the gas-phase dissociative ionization e⁻ + TiF(NMe2) → TiF + NMe2⁺ + 2 e⁻ was studied in r²SCAN-D4//ωB97X-D3(BJ) (remark: not checked against measurements; a ground state's spin is unsure; the ion is taken intact, though it has a lower isomer), where its thermochemical threshold energy at 0 K equals 12.09 eV.

the gas-phase ion-pair dissociation e⁻ + IrHF2 → IrHF⁺ + F⁻ + e⁻ was studied in r²SCAN-D4//ωB97X-D3(BJ) (remark: not checked against measurements), where its thermochemical threshold energy at 0 K equals 11.07 eV.

the gas-phase ion-pair dissociation e⁻ + OsF2 → OsF⁺ + F⁻ + e⁻ was studied in B2GP-PLYP-D3(BJ)//ωB97X-D3(BJ) (remark: not checked against measurements), where its thermochemical threshold energy at 0 K equals 10.71 eV.

Within ωB97M-V//ωB97X-D3(BJ), the gas-phase dissociative electron attachment e⁻ + Mo(NtBu)2(NH2) → Mo(NtBu)2 + NH2⁻ (remark: not checked against measurements; a ground state's spin is unsure) is found to have a thermochemical threshold energy at 0 K of 3.41 eV.

Within B2GP-PLYP-D3(BJ)//ωB97X-D3(BJ), the gas-phase dissociative electron attachment e⁻ + CFCl2Br → CFCl2⁻ + Br (remark: not checked against measurements) is found to have a thermochemical threshold energy at 0 K of 0.48 eV.

Within PBE0-D3(BJ)//ωB97X-D3(BJ), the gas-phase reaction e + AuCl(PH3) → PH3⁺ + AuCl + 2e (remark: not checked against measurements) is found to have a thermochemical threshold energy at 0 K of 12.16 eV.

the gas-phase ion-pair formation e⁻ + TiHF → TiF⁺ + H⁻ + e⁻ was studied in PBE0-D3(BJ)//ωB97X-D3(BJ) (remark: not checked against measurements), where its thermochemical threshold energy at 0 K equals 9.09 eV.

the gas-phase ion-pair formation e⁻ + RhCp(CO)(NMe3) → Rh(CO)(NMe3)⁺ + Cp⁻ + e⁻ was studied in r²SCAN-D4//ωB97X-D3(BJ) (remark: not checked against measurements; a ground state's spin is unsure), where its thermochemical threshold energy at 0 K equals 7.98 eV.

Within ωB97M-V//ωB97X-D3(BJ), the dissociative (e,2e) reaction of gas-phase AcOH leading to atomic H and rearranged CH2C(O)OH⁺ (parent molecule: acetic acid) is found to have a thermochemical threshold energy at 0 K of 12.33 eV.

the gas-phase dissociative ionization e⁻ + BCl(NMe2)2 → B(NMe2)2⁺ + Cl + 2 e⁻ was studied in r²SCAN-D4//ωB97X-D3(BJ) (remark: not checked against measurements), where its thermochemical threshold energy at 0 K equals 10.17 eV.

dissociative electron attachment to gas-phase CHF2 yielding CF2⁻ + H was studied in B2GP-PLYP-D3(BJ)//ωB97X-D3(BJ) (remark: not checked against measurements), where its thermochemical threshold energy at 0 K equals 2.53 eV.

the gas-phase dissociative ionization e⁻ + HfEt(NMe2)3 → HfEt(NMe2)2 + NMe2⁺ + 2 e⁻ was studied in PBE0-D3(BJ)//ωB97X-D3(BJ) (remark: not checked against measurements; a ground state's spin is unsure; the ion is taken intact, though it has a lower isomer), where its thermochemical threshold energy at 0 K equals 12.74 eV.

the gas-phase ion-pair formation e⁻ + AgCl(PH3) → Ag(PH3)⁺ + Cl⁻ + e⁻ was studied in r²SCAN-D4//ωB97X-D3(BJ) (remark: not checked against measurements), where its thermochemical threshold energy at 0 K equals 6.77 eV.

Within B2GP-PLYP-D3(BJ)//ωB97X-D3(BJ), the gas-phase reaction e + SbBr → Sb⁺ + Br + 2e (remark: not checked against measurements; an atom's spin-orbit lowering may be too small) is found to have a thermochemical threshold energy at 0 K of 11.22 eV.

dissociative electron attachment to gas-phase RuHCl yielding RuH⁻ + Cl was studied in B2GP-PLYP-D3(BJ)//ωB97X-D3(BJ) (remark: not checked against measurements; a ground state's spin is unsure), where its thermochemical threshold energy at 0 K equals 2.93 eV.

Within CCSD(T)//ωB97X-D3(BJ), the gas-phase ion-pair formation e⁻ + CuCl(NCMe) → CuCl⁻ + MeCN⁺ + e⁻ (NCMe: acetonitrile) (remark: not checked against measurements) is found to have a thermochemical threshold energy at 0 K of 12.74 eV.